compound, symmetry, system, theory, remark, result, experiment
CoAs₂O₆, P3̄1m, "(101̄1) facet, 12.1 Å slab", r²SCAN, not the ground state, E_surf 1.02 J m⁻², -
FrRuF₆, R3̄m, "neutral Cu in an interstitial position, 24-atom simulation cell, with respect to the elemental phases", r2SCAN+D3(BJ)-ATM, -, E_form 0.54 eV, -
Sc4SnC2Se, P-6m2, -, LDA, -, density of states within about 0.4 eV of the Fermi energy 0.266 states/eV per atom, -
Ti₃MoSi₄, Pmmm, -, HSE06, -, density of states within about 0.4 eV of the Fermi energy 0.403 states/eV per atom, -
PdNi₃B₂, Fmm2, -, r²SCAN, -, formation enthalpy -0.17 eV/atom, -
Ru4FeAl5, P4/mmm, "neutral Al-on-Ru antisite (8-fold site), 40-atom cell, from the pure elements", SevenNet-0 (machine-learned potential), -, E_form -0.11 eV, -
Mo₂CoNi, I4/mmm, "neutral antisite Co on the Mo sublattice, 32-atom simulation cell, with respect to the elemental phases", r²SCAN, -, E_form 0.42 eV, -
Ti₅Ga₂Sn, Fmmm, -, OFR2, -, density of states within about 0.4 eV of the Fermi energy 1.231 states/eV per atom, -
ordered Sn₀.₅Si₀.₅N, Ima2, -, DD-RSH-CAM, -, theoretical band-gap energy 1.25 eV, -
UCoP₂, P4/nmm, "(100) facet, 5.5 Å slab", PBEsol, -, density of states within about 0.2 eV of the Fermi energy 1.651 states/eV per atom; spin polarization near EF 56.84 %; largest on-site spin moment 1.978 Bohr magnetons, -
Ba₃AsPO₂Se₆, P3m1, -, HSE06, -, theoretical band-gap energy 1.66 eV, -
diaspore-type HGaO₂, -, "(010) facet, 5.9 Å slab", HSE06, -, theoretical direct band gap 4.761 eV, "HGaO2 (α, orthorhombic, Pnma): optical gap 5.27 eV (direct allowed, sol-gel film on quartz annealed at 300 C, UV-VIS absorption)"
Rh2Sn, Pnma, -, SOGGA, doubtful: it includes the strain energy of another functional's geometry, formation enthalpy -0.41 eV/atom, -
TlCuF3, I4/mcm, "neutral F vacancy (2-fold site), 30-atom cell", optB88-vdW, -, density of states within about 0.4 eV of the Fermi energy 0.296 states/eV per atom, -
CsAc₂F₇, Cmmm, "(100) facet, 7.8 Å slab", r²SCAN, -, theoretical band-gap energy 6.35 eV, -
Sr5RhAg2, P-1, "Pt substituting for Rh, 1 in 4", HSE06, -, ΔE_sub -1.35 eV, -
ThCd₂, P6/mmm, "(112̄0) facet, 10.0 Å slab", BEEF-vdW, doubtful, density of states within about 0.2 eV of the Fermi energy 0.978 states/eV per atom, -
Pb₂CrReO₆, Fm3̄m, -, MACE-MPA-0 (machine-learned potential), -, VRH shear modulus G 54.36 GPa; polycrystalline Young's modulus (Hill) 143.7 GPa; C11 197.5 GPa; C12 102.5 GPa; C44 59.48 GPa; max. Γ phonon freq. (computed cell) 649.8 1/cm, -
In₂GaP₃, R3, "Pb incorporated on the In sublattice (site 2 of 2), on 1 of 16 sublattice sites", EV93, -, theoretical widest gap in the density of states around EF 0.951 eV; theoretical HOMO-LUMO gap 0.000 eV, -
Cd2SeTe, Cm, "As substituting for Te (site 3 of 4), 12.5% As", HSE06, -, theoretical widest gap in the density of states around EF 0.863 eV; theoretical HOMO-LUMO gap 0.000 eV, -
La2NiAu2, C2/m, "(010) surface, 8.0 Å film", r2SCAN+rVV10, doubtful: it includes the strain energy of another functional's geometry, E_surf 1.30 J m⁻², -
Mg₂CdZn₅O₈, Pm, -, LDA, doubtful: it includes the strain energy of another functional's geometry, mixing energy relative to Mg₃Zn₅O₈ and Cd₃Zn₅O₈ in the Pm structure 0.572 meV/atom, -
HfSnO₄, I4̄m2, "neutral Sn vacancy defect, 30 atoms per supercell", SCAN, -, net spin magnetisation per cell 4 Bohr magnetons; largest on-site spin moment 0.648 Bohr magnetons, -
Ca₂HfO₄, Pbam, "(100) facet, 8.5 Å slab", LDA, -, CBM depth below vacuum 3.64 eV, -
CaCuO₂, Cmmm, -, GAM, -, density of states within about 0.4 eV of the Fermi energy 0.240 states/eV per atom, -
LaYAgCu, P4mm, -, r2SCAN+SOC, doubtful, mean carrier speed at the Fermi energy 4.209 10⁵ m/s, -
marcasite FeS₂, -, "(100) facet, 11.0 Å slab", optB88-vdW, -, E_vac − EF 4.71 eV, -
SrAuP, P-6m2, "(11-20) surface, 8.6 Å film", PBEsol, -, E_surf 0.90 J m⁻², -
L10 PdCd, -, "neutral antisite Cd on the Pd sublattice, 32 atoms per supercell", PBEsol, -, density of states within about 0.4 eV of the Fermi energy 0.328 states/eV per atom, -
Hf₂IrCo₂, P4/mbm, -, PET-OMat-S (machine-learned potential), -, formation enthalpy -0.51 eV/atom, -
Mn₅Fe₃, Cmmm, "neutral Fe vacancy defect (next to 4 Fe and 8 Mn), supercell of 32 atoms, under manganese-rich conditions", PBEsol, "doubtful: the cells may be in different spin or electronic states, so their differences needn't come from the stated change", E_form 2.45 eV, -
Sc₂AlN₃, C2/m, -, MACE-MPA-0 (machine-learned potential), -, mean atomic volume 10.5 Å^3/atom, -